{"compound": "4H-silicon carbide", "system": "point defect Ni(Si), 4H polytype, hexagonal (h) Si site, charge -2, 2 unpaired electrons, no free-carrier scattering, 1e20 defects/cm³, averaged over directions", "method": "HSE06 (partly with r2SCAN force constants) + T-matrix and Boltzmann transport", "remark": "the same calculation in r2SCAN missed its lab check on dopants that give free carriers; leaves out scattering by the defect's spin or reorientation; from a small supercell, whose images affect the defect strongly", "phonon thermal conductivity at room temperature with the defect's mass mismatch but unchanged force constants [W/m·K]": 291}
{"compound": "monoclinic gallium oxide", "system": "point defect Cr(Ga), octahedral Ga site, charge +1, 2 unpaired electrons, no free-carrier scattering, 1e20 defects/cm³, averaged over directions", "method": "PBEsol (partly with r2SCAN force constants) + T-matrix and Boltzmann transport", "remark": "the same calculation in r2SCAN missed its lab check on dopants that give free carriers; the defect's scattering is probably a little low; leaves out scattering by the defect's spin or reorientation; the change in the bonds probably reaches beyond the atoms calculated; sensitive to a small gap between the defect's levels", "lattice thermal conductivity at room temperature with a boundary scattering length of 20 nm [W/m·K]": 5.34, "lattice thermal conductivity at room temperature with a boundary scattering length of 100 nm [W/m·K]": 8.47, "lattice thermal conductivity at room temperature with a boundary scattering length of 1000 nm [W/m·K]": 12.7}